Computed values

[PBEsol + Landauer transport] interstitial F at the Σ11 (113)[1-10] symmetric tilt grain boundary in L12 Al3Sc, with 0.9 solute atoms per square nanometre (remark: the same calculation in r2SCAN missed its lab check on pure metals' clean boundaries; may not be converged): solute-induced increase in specific grain boundary resistance = -0.16 fΩ m², RA product = 1.56 fΩ m², mean electron reflection probability = 47.2 %, specific Landauer conductance (per unit area) = 0.3033 ×10¹⁵ S/m²
[LAK + Landauer transport] Si impurity in a Σ3 [1-10](112) symmetric tilt boundary of FCC Rh, substitutional solute on the Rh site, 5.65 atoms nm⁻² (remark: the same calculation in r2SCAN missed its lab check on pure metals' clean boundaries; the solute changed the boundary's structure; may not be converged): solute-induced increase in specific grain boundary resistance = 0.23 fΩ m², RA product = 0.577 fΩ m², mean electron reflection probability = 57.4 %, specific Landauer conductance (per unit area) = 0.9942 ×10¹⁵ S/m²
[PBEsol + Landauer transport] B at the Σ11 (113)[1-10] STGB in fcc Cu, interstitial, 1.18 solute atoms/nm² (remark: the same calculation in r2SCAN missed its lab check on pure metals' clean boundaries; may not be converged): solute-induced increase in specific grain boundary resistance = 0.0823 fΩ m², RA product = 0.147 fΩ m², mean electron reflection probability = 14.4 %, specific Landauer conductance (per unit area) = 0.9737 ×10¹⁵ S/m²
[LAK + Landauer transport] bcc Mo asymmetric Σ27 35.4° (1 -4 1)/(-11 -4 5) grain boundary with interstitial O, site ranked 46 of 87 by stability with a machine-learned interatomic potential (1 = most stable), 0.79 solute atoms/nm² (remark: the same calculation in r2SCAN missed its lab check on pure metals' clean boundaries; the solute changed the boundary's structure): solute-induced increase in specific grain boundary resistance = 0.057 fΩ m², RA product = 1.05 fΩ m², mean electron reflectance with the (1 -4 1) grain as the incident side = 55.7 %, mean electron reflectance with the (-11 -4 5) grain as the incident side = 54.9 %, specific Landauer conductance (per unit area) = 0.5252 ×10¹⁵ S/m²
[LAK + Landauer transport] Al-decorated (21-31) twin boundary of hcp-Ru, substitutional solute on the Ru site, 1.07 atoms nm⁻² (remark: the same calculation in r2SCAN missed its lab check on pure metals' clean boundaries; may not be converged): solute-induced increase in specific grain boundary resistance = 0.060 fΩ m², RA product = 0.838 fΩ m², mean electron reflection probability = 56.0 %, specific Landauer conductance (per unit area) = 0.6685 ×10¹⁵ S/m²
[LAK + Landauer transport] N_i at the Σ5 (210)[001] STGB in NiAl (CsCl type), with 5.45 solute atoms per square nanometre (remark: the same calculation in r2SCAN missed its lab check on pure metals' clean boundaries; the solute changed the boundary's structure; may not be converged): solute-induced increase in specific grain boundary resistance = 1.06 fΩ m², RA product = 1.91 fΩ m², mean electron reflection probability = 66.0 %, specific Landauer conductance (per unit area) = 0.3447 ×10¹⁵ S/m²
[LAK + Landauer transport] RuAl (CsCl structure) Σ3 (112)[1-10] STGB containing S substituted for Ru, with 4.59 solute atoms per square nanometre (remark: the same calculation in r2SCAN missed its lab check on pure metals' clean boundaries; the solute changed the boundary's structure; may not be converged): solute-induced increase in specific grain boundary resistance = 1.58 fΩ m², RA product = 2.27 fΩ m², mean electron reflection probability = 75.6 %, specific Landauer conductance (per unit area) = 0.3327 ×10¹⁵ S/m²
[PBEsol + Landauer transport] Ni substituting for Si at the (112)[1-10] symmetric tilt grain boundary in C11b MoSi2, 1.22 solute atoms per nm² (remark: the same calculation in r2SCAN missed its lab check on pure metals' clean boundaries; may not be converged; sensitive to the cell, as the crystal has few channels): solute-induced increase in specific grain boundary resistance = 20.8 fΩ m², RA product = 34.5 fΩ m², mean electron reflection probability = 83.3 %, specific Landauer conductance (per unit area) = 0.02414 ×10¹⁵ S/m²
[r²SCAN + Landauer transport] interstitial C at an asymmetric Σ75 (3 -4 0)/(2 -11 10) GB in fcc Ir, 52.2°, site ranked 1 of 160 by stability with a machine-learned interatomic potential (1 = most stable), 0.9 solute atoms/nm² (remark: this method missed its lab check on pure metals' clean boundaries): solute-induced increase in specific grain boundary resistance = 0.022 fΩ m², RA product = 0.609 fΩ m², mean electron reflectance with the (3 -4 0) grain as the incident side = 55.6 %, mean electron reflectance with the (2 -11 10) grain as the incident side = 54.9 %, specific Landauer conductance (per unit area) = 0.9065 ×10¹⁵ S/m²